Computed values

At the GGA-PBEsol level, the band of the O-H stretch of OH bonded to Si (one mode per cell) at the reacting site before the step O-Hf(C5H5)(OH)2* + H2O → O-Hf(OH)3* + CpH (earlier: HfCp(NMe2)3 binds at O-H and loses NMe2 as HNMe2, then H2O replaces the grafted group's NMe2 with OH, releasing HNMe2 (twice)) on α-cristobalite SiO2(101) with 4.9 single silanols per nm² (1.6 nm² cell) (remark: such values missed their lab check in r2SCAN+rVV10) shows a harm. freq. of 3619 1/cm.
According to r²SCAN+rVV10, perovskite CaTiO3 with 1 Zn for Ti and 2 Nb for Ti in 8 formula units (lowest arrangement found, stress-free, space group P1, pseudocubic axes a ≤ b ≤ c) (remark: not checked against measurements; the cell is polar, so this may be a frozen ferroelectric's response; includes local shifts around the defects) has a point-charge polarization with formal ionic charges of 4.9 μC/cm2.
According to DD-r²SCAN, substitutional Au adjacent to substitutional Te in c-elemental silicon (lowest formation energy configuration for each q) (remark: the spin is unsure) has a lowest principal value of the elastic dipole tensor for q = +1, E_F = E_VBM (positive = expansive) of -0.5 eV, an intermediate principal double-force moment of the defect (elastic dipole, positive = expansive), charge +1, Fermi level at the top of the valence band of 14.3 eV and an elastic dipole tensor, max. principal value (q = +1, E_F at VBM, > 0 for expansion) of 15.8 eV.
According to transition-state theory on ωB97M-V//r²SCAN+rVV10, the reaction O-WCl4* + H2O → O-WCl3(OH)* + HCl (co-reactant's ligand exchange; following O-H* + WCl5 → O-WCl4* + HCl; the grafted W is bonded to one O of the surface) on OH-terminated α-Al2O3(0001) with a bridging-OH coverage of 15.3 per nm² (in-plane supercell area 1.37 nm²) (remark: r2SCAN+rVV10 missed its lab check on barriers) has a lg(r/s⁻¹) per free surface site, gas → TS, 1 Torr, 100 °C of -2.6, a lg(r/s⁻¹) per free surface site, gas → TS, 1 Torr, 200 °C of -1.7, a lg(r/s⁻¹) per free surface site, gas → TS, 1 Torr, 300 °C of -1.1, a lg(r/s⁻¹) per free surface site, gas → TS, 1 Torr, 400 °C of -0.6, a log10 k (s⁻¹) for barrier crossing from the adsorbed state, 100 °C of -0.6 and a log10 k (s⁻¹) for barrier crossing from the adsorbed state, 200 °C of 2.1.
At the CCSD(T)//ωB97X-D3(BJ) level, gaseous TiF4(AsH3) (name: (arsine)tetrafluorotitanium) (remark: not checked against measurements) shows a vertical ionization energy of 11.17 eV, an adiabatic ionisation potential (AIP) for forming the cation as weakly bound fragments of 9.50 eV, an EA_v of 0.59 eV and an adiabatic EA of 1.68 eV.
According to LAK on r²SCAN geometries, an O atom (bonded to 2 Ga and 1 Zn at 1.82 to 2.08 Å) in amorphous Ga-Zn oxide (Ga:Zn = 5:1) (defect-free, quenched sample 7) (remark: such values missed their lab check; a learned potential made the glass) has a C_Q(¹⁷O) of 5.52 MHz.
At the PBEsol on HSE06 geometries level, an O atom occupying a C lattice site adjacent to a Ti atom occupying a Si lattice site in 4H-carborundum (4H polytype, charge +1, spin 1/2, on the hexagonal site of C and the quasi-cubic site of Si, about Cs symmetry, nucleus: Ti with 3 C at 2.00 to 2.14 Å and 1 O at 2.13 Å, part of the defect and with the most spin) (remark: transition-metal guests' couplings missed their lab check; the orbital term is left out, and may be large) shows a dipolar hyperfine constant T for ⁴⁷Ti (A∥ = a_iso + 2T) of 10.5 MHz.
According to r²SCAN+rVV10, the reaction Ga(C2H5)3(g) → Ga(C2H5)2* + C2H5* (dissociative adsorption; Ga(C2H5)2 goes to the P atom and C2H5 to the In atom) at two bonded surface atoms (bare In and bare P) on clean InP (111)A substrate with the (2×2) surface structure (in-plane supercell area 1.80 nm²) has a new Ga-P bond length in the product of 2.43 angstrom and a new C-In bond length in the product of 2.19 angstrom.